Sb2S2Te [R3m], free-standing 2D crystal, 1 monolayer; PBEsol+D3(BJ)-ATM; conduction-band effective mass: 0.13 m0
FrAsH [C2/m]; r²SCAN; conduction-band effective mass: 0.34 m0
WSeS [C2/m]; GFN1-xTB (tight binding) (remark: doubtful); conduction-band effective mass: 0.82 m0
Ca2CdI6 [P-31m]; rVV10; conduction-band effective mass: 0.35 m0